Calculated properties

HSE06 hybrid DFT run on AlMnSi (I4/mmm), in the MnGaSi lattice finished: density of states N(E) averaged over approximately E_F ± 0.2 eV = 0.208 states/eV per atom
rVV10 run on Ti2RuPtGa2 (P-6m2) finished: density of states N(E) averaged over approximately E_F ± 0.2 eV = 0.622 states/eV per atom
HISS+SOC run on A15 niobium-germanium (Pm3̄n), uniaxial strain ε = -1.5% along [001] finished: density of states N(E) averaged over approximately E_F ± 0.2 eV = 0.807 states/eV per atom
HSE06 hybrid DFT run on Ni₂Pt₂Co (I4mm) finished: density of states N(E) averaged over approximately E_F ± 0.2 eV = 0.378 states/eV per atom, spin polarization P close to the Fermi level = -40.20 %, largest local magnetic moment (spin contribution) = 2.169 μ_B
r2SCAN meta-GGA run on ZrTaTi₂N₄ (I4/mmm) finished: density of states N(E) averaged over approximately E_F ± 0.2 eV = 0.424 states/eV per atom
HSE06 hybrid DFT run on NiMoHfSi₂ (I4̄m2) finished: density of states N(E) averaged over approximately E_F ± 0.2 eV = 0.404 states/eV per atom
optB88-vdW run on SnSrC (P4/nmm), in the SrSnN lattice finished: density of states N(E) averaged over approximately E_F ± 0.2 eV = 0.369 states/eV per atom
OFR2 run on AlYGe (P6̄2m) finished: density of states N(E) averaged over approximately E_F ± 0.2 eV = 0.334 states/eV per atom